| Compound | Symmetry | Case | Method | γ_surf [J m-2] |
|---|---|---|---|---|
| ZrCrMn | Pm, no. 6 | (20-1) surface plane | r²SCAN | 2.0 |
| Rb2Mg3H8 | C2/m, no. 12 | (021) surface plane | r²SCAN | 0.3 |
| hexagonal Y(OH)3 | P63/m | (10-10) surface | r2SCAN+rVV10 | 0.5 |
| ordered AlSb0.5As0.5 | I-42d, no. 122 | (103) surface plane | r2SCAN+rVV10 | 1.0 |
| NbAg2 | P6/mmm, no. 191 | (10-12) surface plane | r²SCAN | 1.7 |
| MgMnTe2 | I-42d, no. 122 | (103) surface plane | r²SCAN | 0.5 |
| Mn5Si3-type Nb5Si3 | - | (11-22) surface plane | r²SCAN | 2.1 |
| Pr4Mg5Ge6 | Cmc21 | (011) surface | r²SCAN | 1.0 |